{"compound": "barium fluorosilicate", "space_group": "Fm-3m, No. 225", "system": "(110) facet, 12.1 Å film", "method": "PBEsol", "ionization potential [eV]": 7.54}
{"compound": "K4O4Th", "space_group": "C2/m, No. 12", "system": "(010) facet, 3.7 Å film", "method": "HSE06", "theoretical E_gap [eV]": 2.11}